Calculated properties

Calculations on Sc2HfGeO7 in Cmc2_1, orthorhombic (at the lattice parameters of Sc2TiGeO7) with DFT-PBE yield an effective mass of electrons of 2.96 mₑ.
With DFT-PBEsol, we obtain for zinc-blende SiGe in F-43m (-2.25% biaxial strain in the (001) plane) a mean in-plane stress (negative in compression) of -3.648 GPa.
Calculations on HfTi2VSi4 in Pmm2, orthorhombic (under an applied pressure of 4 GPa) with DFT (r2SCAN) yield a volume per atom of 15 Å^3/atom.
Calculations on purple plague (AuAl2) in Fm-3m, cubic (uniaxial strain ε = +1% along [111]) with LDA (VWN) yield a near-Fermi-level density of states (DOS, window half-width ≈ 0.2 eV) of 0.307 states/eV per atom and an average Fermi velocity of 10.83 10⁵ m/s.
With DFT-PBEsol, we obtain for Ge3SiO8 in Cmmm, orthorhombic (biaxial ε_∥ = +1%, (001) plane) an ε(0) of 14.
Calculations on TaNb2CN2 in P-6m2, hexagonal with PET-MAD-S 1.6 (machine-learned potential) yield a c44 of 165.9 GPa.
Calculations on CaY in Pm-3m with DFT-PBE yield an a of 4.148 Å, a density of 3.000 g/cm^3, a nearest-neighbor distance averaged over all atoms of 3.593 Å, a minimum first-shell coordination distance d_min of Ca of 3.593 Å and a maximum distance from Ca to its first-shell neighbors of 3.593 Å.
Calculations on a sheet of WS2 (+1% biaxial strain in its plane) with DFT (r2SCAN) yield a conduction band minimum below the vacuum level of 4.2 eV.
With DFT-PBE, we obtain for LaIn2BO6 in R32 a formation energy per atom of -1.9 eV per atom.
Calculations on CaMgS2 in P4/mmm, tetragonal with DFT-PBEsol yield a density of 2.657 g/cm^3 and a nearest-neighbor distance averaged over all atoms of 2.718 Å.
With HSE06@PBE, we obtain for MgCd2ZnS4 in P3m1, trigonal (biaxial ε_∥ = +0.5%, (0001) plane) a calculated E_g of 2.6 eV.
With DFT (r2SCAN), we obtain for Cd2ZnSSe2 in Cm, monoclinic ((100) biaxial strain, ε_∥ = +2%, ε_⊥ = 0) (remark: doubtful) a ΔE vs. the undeformed cell of 7.236 meV per atom.
With DFT (LDA), we obtain for TaNbP2 in P3m1, trigonal (remark: doubtful) a near-Fermi-level density of states (DOS, window half-width ≈ 0.2 eV) of 0.408 states/eV per atom.
With DFT-PBEsol, we obtain for Ga2Al2N3As in Pm, monoclinic a near-Fermi-level density of states (DOS, window half-width ≈ 0.2 eV) of 0.028 states/eV per atom.
Calculations on LiInCl2 in R-3m, rhombohedral (under an applied pressure of 9 GPa) with HSE06+SOC yield a calculated direct gap E_g,dir of 1.994 eV.
Calculations on Tb4MnSb2 in I4/m, tetragonal with DFT-PBE yield a volume per atom of 28 Å^3/atom.
With DFT (r2SCAN), we obtain for monoclinic wolframite scandium niobate (remark: doubtful) a minimum first-shell coordination distance d_min of O of 1.882 Å.
Calculations on BaPbHf2O6 in Pmm2, orthorhombic with DFT-PBEsol yield a formation energy per atom of -3.0 eV per atom.
Calculations on ZrSi3O8 in C2/m, monoclinic with DFT-PBE yield a harmonic mean of the directional hole effective masses of 1.640 mₑ.
Calculations on Zn2SeTe in R3m, rhombohedral with DFT-PBEsol yield an effective mass of electrons of 0.08 mₑ.
Calculations on SnGe5Si2 in P3m1, trigonal (-1.5% uniaxial deformation along [0001], cell otherwise fixed) with DFT (r2SCAN) yield a nearest-neighbor distance averaged over all atoms of 2.431 Å, a minimum first-shell coordination distance d_min of Sn of 2.540 Å and a maximum distance from Sn to its first-shell neighbors of 2.605 Å.
Calculations on LaPtSi in I4_1md, tetragonal with MACE-MPA-0 (machine-learned potential) yield a volume per atom of 23 Å^3/atom.
Calculations on Pb6SSe2Te3 in C2/m, monoclinic (biaxial ε_∥ = +3.6%, (001) plane) with DFT (LDA) (remark: doubtful: the gap is so narrow that the bands may be crossed or inverted) yield a calculated direct gap E_g,dir of 0.371 eV.
Calculations on cubic perovskite sodium tantalum oxide (under +4.5% shear between [110] and [001]) with DFT (LDA) yield a nearest-neighbor distance averaged over all atoms of 2.116 Å, a minimum first-shell coordination distance d_min of O of 1.963 Å and a maximum distance from O to its first-shell neighbors of 1.963 Å.